Within HSE, N on Si's site next to Sn on Si's site in diamond cubic Si (Fd-3m) (in its lowest form at each charge) (remark: it may have changed its form) is found to have a change in formation energy at -2% biaxial strain in the (001) plane in the most favourable orientation (charge -1, Fermi level at the valence band top) of -462 meV.